Computed values

[r2SCAN+rVV10] GaN(0001) surface with 75% of the surface Ga sites terminated by NH2 and 25% by NH3, band of the scissor of NH2 bonded to Ga (mixed with the antisymmetric deformation of NH3 bonded to Ga; the 2nd highest in wavenumber of 4 such; 3 modes per cell), 1.0 nm² surface cell (remark: the slab has an unscreened polarization field): harmonic wavenumber of the lowest mode in the band = 1604 1/cm, highest harmonic frequency in the band = 1614 1/cm
[r2SCAN+rVV10] bare silicon (001) surface with a 2×1 reconstruction, band of the bend of GeH bonded to three Si (2 modes per cell) at the reacting site after the step AsH3(g) → AsH2* + H* (at neighbouring atoms of two dimers in one row (bare Si and bare Ge)), 2.4 nm² surface cell (remark: the product may have lower forms): harmonic wavenumber of the lowest mode in the band = 545 1/cm, highest harmonic frequency in the band = 564 1/cm
[r2SCAN+rVV10] amorphous SiO2 surface model (OH coverage = 4.1 nm⁻²), band of the Si-O stretch of OH bonded to Si (mixed with the motion of the slab's own bonds; bend of OH bonded to Si; the higher in wavenumber of 2 such; 2 modes per cell) at the reacting site before the step O-H* + O-SiMe2(NMe2)* → (O)2SiMe2* + HNMe2 (earlier: SiMe2(NMe2)2 binds at O-H and loses NMe2 as HNMe2), 1.5 nm² surface cell (remark: such values missed their lab check in r2SCAN+rVV10; one small patch, and a learned potential made the glass): harmonic wavenumber of the lowest mode in the band = 981 1/cm, highest harmonic frequency in the band = 999 1/cm
[r2SCAN+rVV10] Si0.5Ge0.5(100)-(2×1):H (one H bonded to each dimer atom), band of the symmetric C-H stretch of CH3 bonded to N (6 modes per cell) at the reacting site after the step Si-H* + Hf(NMe2)4 → Si-Hf(NMe2)3* + HNMe2, 1.2 nm² surface cell (remark: one random arrangement of the alloy; the product may have lower forms): harmonic wavenumber of the lowest mode in the band = 2917 1/cm, highest harmonic frequency in the band = 2946 1/cm, harmonic vibrational frequency for an electric field normal to the surface = 2942 1/cm, harmonic vibrational frequency (E ∥ surface) = 2937 1/cm
[r2SCAN+rVV10] fluorinated monoclinic HfO2(-111), with 18.3 F per nm², band of the Hf-F stretch of F bonded to Hf (6 modes per cell), 1.3 nm² surface cell (remark: such values missed their lab check in r2SCAN+rVV10): harmonic wavenumber of the lowest mode in the band = 645 1/cm, highest harmonic frequency in the band = 677 1/cm, harmonic vibrational frequency for an electric field normal to the surface = 677 1/cm, harmonic vibrational frequency (E ∥ surface) = 646 1/cm
[r2SCAN+rVV10] otherwise H-covered Ge(110), band of the bend of GeH bonded to three Ge (4 modes per cell) at the reacting site after the step SiH3CH3(g) → SiH2CH3* + H* (at two bonded surface atoms (bare Ge and bare Ge)), 1.4 nm² cell (remark: the product may have lower forms): harmonic wavenumber of the lowest mode in the band = 569 1/cm, highest harmonic frequency in the band = 585 1/cm
[r2SCAN+rVV10] β-phase Si3N4 (0001) surface with areal densities of 6.0 NH2/nm² and 6.0 NH/nm², band of the scissor of NH2 bonded to Si (5 modes per cell) at the reacting site before the step N-H* + Hf(NMe2)4 → N-Hf(NMe2)3* + HNMe2, 1.5 nm² surface cell (remark: such values missed their lab check in r2SCAN+rVV10): harmonic wavenumber of the lowest mode in the band = 1522 1/cm, highest harmonic frequency in the band = 1535 1/cm, harmonic vibrational frequency for an electric field normal to the surface = 1535 1/cm, harmonic vibrational frequency (E ∥ surface) = 1524 1/cm
[r2SCAN+rVV10] AlN(0001) surface with 75% of the surface Al sites terminated by NH2 and 25% by NH3, band of the antisymmetric deformation of NH3 bonded to Al (mixed with the scissor of NH2 bonded to Al; 7 modes per cell), 1.0 nm² surface cell (remark: the slab has an unscreened polarization field): harmonic wavenumber of the lowest mode in the band = 1633 1/cm, highest harmonic frequency in the band = 1680 1/cm, harmonic vibrational frequency for an electric field normal to the surface = 1646 1/cm, harmonic vibrational frequency (E ∥ surface) = 1652 1/cm
[r2SCAN+rVV10] hydroxylated α-Al2O3(0001) slab bearing 15.3 bridging OH per square nanometer of surface, band of the symmetric C-H stretch of CH3 bonded to N (2 modes per cell) at the reacting site after the step O-H* + SiMe2(NMe2)2 → O-SiMe2(NMe2)* + HNMe2, 1.4 nm² surface cell (remark: such values missed their lab check in r2SCAN+rVV10; the product may have lower forms): harmonic wavenumber of the lowest mode in the band = 2940 1/cm, highest harmonic frequency in the band = 2945 1/cm
[r2SCAN+rVV10] hydroxylated wz-ZnO(10-10) (surface densities in nm⁻²: terminal OH 3.0, bridging OH 3.0, H2O 3.0), band of the Zn-O stretch of OH2 bonded to Zn (mixed with the skeletal bend at Zn bonded to four O; 4 modes per cell), 1.3 nm² surface cell (remark: such values missed their lab check in r2SCAN+rVV10): harmonic wavenumber of the lowest mode in the band = 388 1/cm, highest harmonic frequency in the band = 393 1/cm
[r2SCAN+rVV10] Co(0001), with a full layer of H in fcc hollows, band of the in-plane vibration of H bonded to three Co (the 2nd highest in wavenumber of 4 such; 19 modes per cell), 0.8 nm² surface cell (remark: such values missed their lab check in r2SCAN+rVV10): harmonic wavenumber of the lowest mode in the band = 1003 1/cm, highest harmonic frequency in the band = 1098 1/cm
[r2SCAN+rVV10] hydroxylated m-ZrO2(-111) (4.5 μ-OH per nm²), band of the skeletal bend at Zr bonded to seven O (mixed with the skeletal bend at Mo bonded to Cl and four O; 3 modes per cell) at the reacting site after the step O-H* + MoO2Cl2 → O-MoO2Cl* + HCl, 1.3 nm² surface cell (remark: such values missed their lab check in r2SCAN+rVV10; the product may have lower forms; less sure, as it couples to atoms that were held): harmonic wavenumber of the lowest mode in the band = 474 1/cm, highest harmonic frequency in the band = 526 1/cm, harmonic vibrational frequency for an electric field normal to the surface = 489 1/cm, harmonic vibrational frequency (E ∥ surface) = 506 1/cm
[r2SCAN+rVV10] hexagonal La2O3(0001) hydroxylated to 10.0 OH groups per nm², band of the bend of OH bonded to three La (mixed with the bend of OH bonded to two La; the 4th highest in wavenumber of 6 such; 5 modes per cell), 1.2 nm² surface cell (remark: such values missed their lab check in r2SCAN+rVV10; one of several forms of this termination): harmonic wavenumber of the lowest mode in the band = 588 1/cm, highest harmonic frequency in the band = 678 1/cm, harmonic vibrational frequency for an electric field normal to the surface = 645 1/cm, harmonic vibrational frequency (E ∥ surface) = 617 1/cm